With r2SCAN-L, we obtain for a neutral As monovacancy (VAs) (site 3 of 3) in ordered In<sub>0.625</sub>Ga<sub>0.375</sub>As<sub>0.375</sub>Sb<sub>0.625</sub> (Cm, No. 8) (32 atoms per supercell, pure elements as reference) (remark: doubtful: it includes the strain energy of another functional's geometry) an energy of formation of 2.2 eV.
Calculations on a neutral Co monovacancy (VCo) in cobalt copper oxide (CoCuO<sub>3</sub>) (R-3, No. 148) (40 atoms per supercell, pure elements as reference) with HSE06 (remark: doubtful: it includes the strain energy of another functional's geometry) yield an energy of formation of -1.7 eV.
Calculations on neutral antisite Hf on the Ti sublattice (Hf<sub>Ti</sub>) in hafnium titanium vanadium nitride (Hf<sub>2</sub>Ti<sub>2</sub>VN<sub>5</sub>) (R-3m, No. 166) (40 atoms per supercell, pure elements as reference) with r2SCAN+SOC (remark: doubtful: it includes the strain energy of another functional's geometry) yield an energy of formation of -0.2 eV.
With rVV10, we obtain for a neutral Mo monovacancy (VMo) (site 3 of 4) in ordered MoS<sub>1.75</sub>Te<sub>0.25</sub> (P3m1, No. 156) (36 atoms per supercell, pure elements as reference) an energy of formation of 5.5 eV.